First-principles data

G0W0 with spin-orbit coupling gives Zn5SeS4 [I-4] a calculated E$_{gap}$ of 3.47 eV. HSE06 gives Al$_2$MoO$_6$ [P4$_2$/mnm] a calculated E$_{gap}$ of 2.21 eV. HSE06 predicts that CaLa$_2$HfO$_6$ [R-3] has a calculated E$_{gap}$ of 6.01 eV. HSE06 gives CrF3 [R-3c] a calculated E$_{gap}$ of 5.35 eV.